## HfZrO4 in Pc, vacancy of O next to a vacancy of O, on the O site with 2 Hf + 1 Zr neighbours at a mean 2.11 Å and the O site with 2 Hf + 2 Zr neighbours at a mean 2.19 Å, net spin 0 μB at charge +2 and 1 μB at charge +1
r²SCAN + one-dimensional multiphonon theory with HSE06 coupling results
remark: a lower electronic state was found; from an extrapolated curve; near or past the s-wave limit, so it only shows fast capture; such values missed their lab check badly, and real capture can be far faster
direct MPE electron capture cross section at 300 K (initial charge +2): 8.9e-14 cm²

## β-Ga2O3 in C2/m, F on O's site next to a vacancy of Ga, on the Ga site with 4 O neighbours at a mean 1.84 Å and the O site with 3 Ga neighbours at a mean 1.91 Å, net spin 2 μB at charge 0 and 1 μB at charge -1
HISS + one-dimensional multiphonon theory with HSE06 coupling results
remark: the host also self-traps holes; from an extrapolated curve; near or past the s-wave limit, so it only shows fast capture; such values missed their lab check badly, and real capture can be far faster
hole capture cross-section σp at 300 K via direct multiphonon emission, defect charge q = -1 before capture: 4.6e-14 cm²

## wurtzite GaN in P6₃mc, No. 186, Fe incorporated on the Ga sublattice adjacent to Ge incorporated on the Ga sublattice (Fe_Ga–Ge_Ga), M_tot = 5 μ_B at q = +1, M_tot = 4 μ_B at q = 0
HSE06 + one-dimensional multiphonon theory results
remark: other routes probably dominate; such values missed their lab check badly, and real capture can be far faster
direct MPE electron capture cross section at 300 K (initial charge +1): 1.3e-16 cm²
direct MPE electron capture cross section at 150 K (initial charge +1): 2.2e-16 cm²
direct MPE electron capture cross section at 450 K (initial charge +1): 1.1e-16 cm²
direct multiphonon electron capture coefficient at 300 K for the defect in charge state +1: 3.4e-09 cm³/s
Eσ for electron capture near 300 K, initial charge state q = +1: -0.01 eV
hole capture cross-section σp at 300 K via direct multiphonon emission, defect charge q = 0 before capture: 1.3e-24 cm²

## anatase TiO₂, Y incorporated on the Ti sublattice (Y_Ti), M_tot = 1 μ_B at q = 0, M_tot = 0 μ_B at q = -1
DD-r²SCAN + one-dimensional multiphonon theory with HSE06 coupling results
remark: the same atoms are lower as another defect; other routes probably dominate; such values missed their lab check badly, and real capture can be far faster
direct MPE electron capture cross section at 300 K (initial charge 0): 3.3e-22 cm²